Simulation summary

tetragonal LaC2 (I4/mmm)
functional: DFT-r2SCAN
shear modulus of elasticity: 39 GPa
Young's modulus: 103 GPa

hexagonal V2InC (P63/mmc)
functional: isotropic Eliashberg theory in r²SCAN
superconducting transition temperature from isotropic Eliashberg theory: 0.1 K